C₁₃H₁₁Br₂NO₃S₂ (P1̄, #2) by r2SCAN+rVV10 shifted to the HSE06 gap → refractive index at 589 nm (at 37° from a) 1.63, refractive index at 589 nm (at 27° from c) 2.08, refractive index at 589 nm (at 48° from b) 2.93
Y₂Zn₁₅Al₂ (R3̄m, #166) by r2SCAN → states at the Fermi level per eV per atom of its element (Y 4d) 0.48, states at the Fermi level per eV per atom of its element (Zn 3d) 0.005, states at the Fermi level per eV per atom of its element (Al 3p) 0.16
Nb₆RuZn (I4/mmm, #139) by r2SCAN → width of hyperbolic range 0.00 eV, mean interband ε2 from 800 to 2500 nm 64
Li3Ir2Ga3 (R3m) by r2SCAN → unscreened plasma energy of free electrons 5.53 eV, least unscreened plasma energy over polarisations 3.79 eV, lowest plasmon 14.89 eV, plasmonic quality −ε1/ε2 at 633 nm 0.81, sunlight absorbed by an opaque piece 30 %, daylight through a 10 nm film 33 %
HoSeF (Pnma, #62) by r2SCAN → bulk modulus 83 GPa
AgCrMo₂O₈ (P3̄m1, #164) by r2SCAN+U shifted to the HSE06 gap → onset of direct absorption at 1 per μm 4.14 eV, calculated onset above band gap 0.26 eV, onset of direct absorption at 10 per μm 4.50 eV, direct absorption at 589 nm 0.00 per μm, efficiency of an ideal solar cell 0.5 μm thick by direct absorption 0.0 %
Ba₂SrBiO₆ (P3̄1c, #163) by r2SCAN → magnetisation 0.060 T, spin polarisation at Fermi level -100 %
Sr₂IrB₁₀ (Pbam, #55) by r2SCAN → volume 11.0 Å³/atom
K₄ScPu₃O₁₂ (I4/m, #87) by r2SCAN+U → mean Bader basin volume (K) 17.5 Å³, mean Bader basin volume (Sc) 9.0 Å³, mean Bader basin volume (Pu) 13.8 Å³, mean Bader basin volume (O) 14.6 Å³
Mg₂Co₁₂P₇ (P6̄, #174) by r2SCAN → resistivity times mean free path along worst axis 53.8 ×10⁻¹⁶ Ω m², spin polarisation of current 57 %
La₂PdSi₃ (P6/mmm, #191) by r2SCAN → permittivity at 633 nm (ε1) 4.9, permittivity at 633 nm (ε2) 19
copper indium ditelluride (I4̄2d, #122) by r2SCAN+rVV10 → mean Bader charge (Cu) 0.21 e, mean Bader charge (In) 0.79 e, mean Bader charge (Te) -0.50 e
MgZr₅Ru₄ (P4/mmm, #123) by r2SCAN → volume 18.2 Å³/atom
Rh₃Ge (I4/mcm, #140) by r2SCAN → mean Bader charge (Rh) -0.19 e, mean Bader charge (Ge) 0.57 e
Ac₂ScCrO₆ (P2₁/c, #14) by r2SCAN+U → mean electron effective mass 1.20 m_e
CoGeOSe (Pca2₁, #29) by r2SCAN → mean Bader charge (Co) 0.94 e, mean Bader charge (Ge) 1.17 e, mean Bader charge (O) -1.29 e, mean Bader charge (Se) -0.82 e